With GGA-PBEsol, we obtain for Al4Ga3InLa2 (Amm2) (-1.6% uniaxial strain along [001]) a volume of 20.7 Å³ per atom.

Calculations on Nb2V (I4/mmm) with GGA-PBEsol yield a density of states within about 0.2 eV of the Fermi level of 1.552 states/eV per atom and a mean Fermi velocity of 3.986 10⁵ m/s.

Calculations on K2SnSe3 (P-1) (-1% biaxial strain in the (001) plane) with r²SCAN yield a volume of 33.5 Å³ per atom.

With MACE-MPA-0 (machine-learned potential), we obtain for MgO4Sc2 (R3m) a volume of 12.5 Å³ per atom.

With GGA-PBEsol, we obtain for C3Si2Ti (P3m1) (remark: doubtful) a static dielectric constant of 18.0.

With Stillinger-Weber (force field), we obtain for HgSe2Te3Zn4 (R3m) a lowest optical phonon at the zone centre (negative if imaginary) of 32.81 cm⁻¹.

With r2SCAN+D3(BJ), we obtain for CdPbSeTe (P3m1) (at 1.5 GPa) (remark: without LO-TO splitting) a highest zone-center phonon of 181 cm⁻¹.

Calculations on ordered Mg0.5Zn0.5O (P3m1) (3 + 3 superlattice) with r2SCANh yield a calculated band gap of 2.81 eV. In the lab, Mg0.5Zn0.5O (alloy) shows a band gap of 4.5 eV (film, metastable solid solution).

Calculations on BS (R3m) with DFT-LDA yield a volume of 13.2 Å³ per atom.

Calculations on SiSSe (C2/m) (-4.5% biaxial strain in the (001) plane, other dimensions held) with r2SCAN+D3(BJ) yield a lowest optical phonon at the zone centre (negative if imaginary) of 69.74 cm⁻¹.

With rVV10, we obtain for orthorhombic GeSe a formation energy of -0.26 eV per atom. In experiments on it, the formation enthalpy is -50.3 kJ/mol, or -0.261 eV/atom (298.15 K, fluorine combustion calorimetry).

Calculations on HfIr2Zn (Fm-3m) with r²SCAN yield a formation energy of -0.80 eV per atom.